{"formula": "Cs3Pt2Sc3S10 (cesium platinum scandium sulfide)", "sg": "Cm", "xc": "r²SCAN+rVV10", "density [g/cm³]": 4.37, "cohesive energy [eV/atom]": 4.70}